First-principles data

Task: estimate the MACE-MPA-0 (machine-learned potential) result for BaSrPtSi (R3m).
Answer: second-order elastic constant C44 4.10 GPa and Poisson's ratio (Voigt–Reuss–Hill average) 0.296

Q: What does PET-OMAD-S (machine-learned potential) give for Ti4GaC2As (P-6m2)?
A: The second-order elastic constant C44 is 121.5 GPa, the Poisson's ratio (Voigt–Reuss–Hill average) is 0.234, the longitudinal sound velocity vl (polycrystalline) is 6.962 km/s, the transverse sound velocity vt of the polycrystalline aggregate is 4.104 km/s and the θD from elastic constants is 573.8 K.

Task: estimate the PET-MAD-S 1.6 (machine-learned potential) result for ZnIn4As4Se (R3m, #160).
Answer: second-order elastic constant C44 21.06 GPa, Poisson's ratio (Voigt–Reuss–Hill average) 0.308, longitudinal sound velocity vl (polycrystalline) 3.988 km/s, transverse sound velocity vt of the polycrystalline aggregate 2.099 km/s and θD from elastic constants 231.7 K

Task: estimate the PET-OMat-S (machine-learned potential) result for Y2AgCu3 (P4mm, #99).
Answer: second-order elastic constant C44 21.05 GPa, Poisson's ratio (Voigt–Reuss–Hill average) 0.355, longitudinal sound velocity vl (polycrystalline) 4.038 km/s, transverse sound velocity vt of the polycrystalline aggregate 1.917 km/s and θD from elastic constants 241.9 K

Task: estimate the MACE-MPA-0 (machine-learned potential) result for ZrNbGe2Sb2 (P4mm, #99).
Answer: second-order elastic constant C44 92.48 GPa, Poisson's ratio (Voigt–Reuss–Hill average) 0.240, longitudinal sound velocity vl (polycrystalline) 5.784 km/s, transverse sound velocity vt of the polycrystalline aggregate 3.384 km/s and θD from elastic constants 411.1 K

Q: What does SOGGA give for CoPdSi (F-43m)?
A: The second-order elastic constant C44 is 50.90 GPa, the Poisson's ratio (Voigt–Reuss–Hill average) is 0.348, the longitudinal sound velocity vl (polycrystalline) is 6.004 km/s, the transverse sound velocity vt of the polycrystalline aggregate is 2.900 km/s and the θD from elastic constants is 409.8 K.

Q: What does PET-OMat-S (machine-learned potential) give for Au3GaSb2 (I4/mmm, #139)?
A: The second-order elastic constant C44 is 0.76 GPa and the Poisson's ratio (Voigt–Reuss–Hill average) is 0.442.

Q: What does MACE-MPA-0 (machine-learned potential) give for InGaAlP3 (P3m1, #156)?
A: The second-order elastic constant C44 is 32.21 GPa, the Poisson's ratio (Voigt–Reuss–Hill average) is 0.296, the empirically estimated Vickers hardness is 5.755 GPa, the longitudinal sound velocity vl (polycrystalline) is 5.952 km/s, the transverse sound velocity vt of the polycrystalline aggregate is 3.205 km/s and the θD from elastic constants is 376.2 K.

Q: What does SevenNet-0 (machine-learned potential) give for Ga5As4Sb (R3m, #160)?
A: The second-order elastic constant C44 is 17.91 GPa, the Poisson's ratio (Voigt–Reuss–Hill average) is 0.317, the empirically estimated Vickers hardness is 3.241 GPa, the longitudinal sound velocity vl (polycrystalline) is 3.952 km/s, the transverse sound velocity vt of the polycrystalline aggregate is 2.045 km/s and the θD from elastic constants is 233.3 K.

Q: What does PET-MAD-S 1.6 (machine-learned potential) give for MoNb2W3 (P4/mmm, #123)?
A: The second-order elastic constant C44 is 69.06 GPa, the Poisson's ratio (Voigt–Reuss–Hill average) is 0.324, the longitudinal sound velocity vl (polycrystalline) is 4.439 km/s, the transverse sound velocity vt of the polycrystalline aggregate is 2.267 km/s and the θD from elastic constants is 296.4 K.

Q: What does PET-MAD-S 1.6 (machine-learned potential) give for MgScHf (I4mm, #107)?
A: The second-order elastic constant C44 is 50.23 GPa, the Poisson's ratio (Voigt–Reuss–Hill average) is 0.290, the longitudinal sound velocity vl (polycrystalline) is 3.896 km/s, the transverse sound velocity vt of the polycrystalline aggregate is 2.118 km/s and the θD from elastic constants is 247.8 K.

Task: estimate the PET-OMAD-S (machine-learned potential) result for Mg3Zn4S5Se2 (R3m, #160).
Answer: second-order elastic constant C44 16.21 GPa, Poisson's ratio (Voigt–Reuss–Hill average) 0.340, longitudinal sound velocity vl (polycrystalline) 5.039 km/s, transverse sound velocity vt of the polycrystalline aggregate 2.480 km/s and θD from elastic constants 298.3 K

Task: estimate the PET-OMat-S (machine-learned potential) result for In3As2 (R-3m, #166).
Answer: second-order elastic constant C44 5.24 GPa, Poisson's ratio (Voigt–Reuss–Hill average) 0.399, longitudinal sound velocity vl (polycrystalline) 2.938 km/s, transverse sound velocity vt of the polycrystalline aggregate 1.206 km/s and θD from elastic constants 138.2 K

Q: What does MACE-MPA-0 (machine-learned potential) give for Na2SrPbCl6 (R3, #146)?
A: The second-order elastic constant C44 is 10.09 GPa, the Poisson's ratio (Voigt–Reuss–Hill average) is 0.311, the longitudinal sound velocity vl (polycrystalline) is 3.204 km/s, the transverse sound velocity vt of the polycrystalline aggregate is 1.677 km/s and the θD from elastic constants is 179.9 K.

Q: What does MACE-MPA-0 (machine-learned potential) give for Sc2O2Se (P-3m1, #164)?
A: The second-order elastic constant C44 is 81.98 GPa, the Poisson's ratio (Voigt–Reuss–Hill average) is 0.255, the longitudinal sound velocity vl (polycrystalline) is 6.968 km/s, the transverse sound velocity vt of the polycrystalline aggregate is 3.994 km/s and the θD from elastic constants is 540.2 K.

Q: What does MACE-MPA-0 (machine-learned potential) give for SrPbP (P4/nmm, #129)?
A: The second-order elastic constant C44 is 9.53 GPa, the Poisson's ratio (Voigt–Reuss–Hill average) is 0.290, the longitudinal sound velocity vl (polycrystalline) is 2.967 km/s, the transverse sound velocity vt of the polycrystalline aggregate is 1.613 km/s and the θD from elastic constants is 170.7 K.

Task: estimate the MACE-MPA-0 (machine-learned potential) result for ZrTaNb2N4 (P3m1, #156).
Answer: second-order elastic constant C44 156.8 GPa, Poisson's ratio (Voigt–Reuss–Hill average) 0.277, longitudinal sound velocity vl (polycrystalline) 7.590 km/s, transverse sound velocity vt of the polycrystalline aggregate 4.213 km/s and θD from elastic constants 626.0 K

Q: What does EAM (force field) give for WAl2Cu (P4/mmm, #123) (remark: doubtful: it relaxed to a cell whose proportions differ from the given one's by over 8%)?
A: The second-order elastic constant C44 is 51.27 GPa, the Poisson's ratio (Voigt–Reuss–Hill average) is 0.379, the longitudinal sound velocity vl (polycrystalline) is 4.303 km/s, the transverse sound velocity vt of the polycrystalline aggregate is 1.903 km/s and the θD from elastic constants is 253.4 K.

Task: estimate the SevenNet-0 (machine-learned potential) result for NaIrTe2 (P-3m1, #164).
Answer: second-order elastic constant C44 10.90 GPa, Poisson's ratio (Voigt–Reuss–Hill average) 0.371, longitudinal sound velocity vl (polycrystalline) 2.987 km/s, transverse sound velocity vt of the polycrystalline aggregate 1.355 km/s and θD from elastic constants 153.4 K

Task: estimate the PBEsol result for PdCuZnAl (F-43m, #216).
Answer: second-order elastic constant C44 88.12 GPa and Poisson's ratio (Voigt–Reuss–Hill average) 0.385

Q: What does PET-OMAD-S (machine-learned potential) give for In2BAlAs4 (R3m, #160)?
A: The second-order elastic constant C44 is 26.05 GPa, the Poisson's ratio (Voigt–Reuss–Hill average) is 0.312, the empirically estimated Vickers hardness is 4.267 GPa, the longitudinal sound velocity vl (polycrystalline) is 4.502 km/s, the transverse sound velocity vt of the polycrystalline aggregate is 2.355 km/s and the θD from elastic constants is 275.4 K.

Task: estimate the PBEsol result for Ca2BiSbO6 (R-3, #148).
Answer: second-order elastic constant C44 58.39 GPa, Poisson's ratio (Voigt–Reuss–Hill average) 0.294, longitudinal sound velocity vl (polycrystalline) 5.854 km/s, transverse sound velocity vt of the polycrystalline aggregate 3.162 km/s and θD from elastic constants 435.5 K

Q: What does PET-OMat-S (machine-learned potential) give for KCuTe (P-6m2, #187)?
A: The second-order elastic constant C44 is 10.04 GPa, the Poisson's ratio (Voigt–Reuss–Hill average) is 0.241, the longitudinal sound velocity vl (polycrystalline) is 3.465 km/s, the transverse sound velocity vt of the polycrystalline aggregate is 2.024 km/s and the θD from elastic constants is 215.9 K.

Q: What does SevenNet-l3i5 (machine-learned potential) give for SrAuSn (P4/nmm)?
A: The second-order elastic constant C44 is 9.54 GPa, the Poisson's ratio (Voigt–Reuss–Hill average) is 0.357, the longitudinal sound velocity vl (polycrystalline) is 2.570 km/s, the transverse sound velocity vt of the polycrystalline aggregate is 1.213 km/s and the θD from elastic constants is 131.8 K.

Q: What does MACE-MPA-0 (machine-learned potential) give for CaAgCu (P4/nmm, #129)?
A: The second-order elastic constant C44 is 24.48 GPa, the Poisson's ratio (Voigt–Reuss–Hill average) is 0.314, the longitudinal sound velocity vl (polycrystalline) is 3.591 km/s, the transverse sound velocity vt of the polycrystalline aggregate is 1.871 km/s and the θD from elastic constants is 223.0 K.

Task: estimate the Stillinger-Weber (force field) result for Cd2Zn5S7 (R3m, #160).
Answer: second-order elastic constant C44 26.84 GPa, Poisson's ratio (Voigt–Reuss–Hill average) 0.323, longitudinal sound velocity vl (polycrystalline) 5.364 km/s, transverse sound velocity vt of the polycrystalline aggregate 2.745 km/s and θD from elastic constants 331.1 K

Task: estimate the PET-OMat-S (machine-learned potential) result for LaInSe2 (R3m, #160).
Answer: second-order elastic constant C44 10.51 GPa, Poisson's ratio (Voigt–Reuss–Hill average) 0.315, longitudinal sound velocity vl (polycrystalline) 3.033 km/s, transverse sound velocity vt of the polycrystalline aggregate 1.575 km/s and θD from elastic constants 164.4 K

Task: estimate the PET-OMat-S (machine-learned potential) result for NbIrCo (P63/mmc, #194).
Answer: second-order elastic constant C44 93.42 GPa, Poisson's ratio (Voigt–Reuss–Hill average) 0.303, longitudinal sound velocity vl (polycrystalline) 5.431 km/s, transverse sound velocity vt of the polycrystalline aggregate 2.885 km/s and θD from elastic constants 396.8 K

Task: estimate the HSE06 result for RbCO3 (R-3c, #167).
Answer: second-order elastic constant C44 5.99 GPa, Poisson's ratio (Voigt–Reuss–Hill average) 0.358, longitudinal sound velocity vl (polycrystalline) 2.923 km/s, transverse sound velocity vt of the polycrystalline aggregate 1.375 km/s and θD from elastic constants 167.5 K

Task: estimate the PET-MAD-S 1.6 (machine-learned potential) result for Ba2SrZn (P4/mmm, #123).
Answer: second-order elastic constant C44 10.03 GPa, Poisson's ratio (Voigt–Reuss–Hill average) 0.311, longitudinal sound velocity vl (polycrystalline) 2.316 km/s, transverse sound velocity vt of the polycrystalline aggregate 1.213 km/s and θD from elastic constants 112.5 K

Q: What does MACE-MPA-0 (machine-learned potential) give for CaPdGe (P63/mmc, #194)?
A: The second-order elastic constant C44 is 31.98 GPa, the Poisson's ratio (Voigt–Reuss–Hill average) is 0.296, the longitudinal sound velocity vl (polycrystalline) is 3.969 km/s, the transverse sound velocity vt of the polycrystalline aggregate is 2.138 km/s and the θD from elastic constants is 255.3 K.

Q: What does PET-OMat-S (machine-learned potential) give for Ti3Pt3Ge2Si (P3m1, #156)?
A: The second-order elastic constant C44 is 52.62 GPa, the Poisson's ratio (Voigt–Reuss–Hill average) is 0.334, the longitudinal sound velocity vl (polycrystalline) is 5.022 km/s, the transverse sound velocity vt of the polycrystalline aggregate is 2.510 km/s and the θD from elastic constants is 322.1 K.